Calculated properties

* BaLuO6I (space group P312): HSE06 calculated band gap 4.00 eV